According to r2SCAN, the (520) surface of Mg3Ru2 in P4132 has a surface formation energy of 1.51 J m⁻².
According to r2SCAN, the (331) surface of Dy4NiIn in F-43m (no spin) has a surface formation energy of 1.19 J m⁻².
According to r2SCAN, a (001) slab of OsMn<sub>3</sub>Ta<sub>4</sub> in Pmmm (without spin polarization) has a surface formation energy of 2.93 J m⁻².
According to r2SCAN, a (112) slab of ZnLiPS<sub>4</sub> in I-4 has a surface formation energy of 0.39 J m⁻².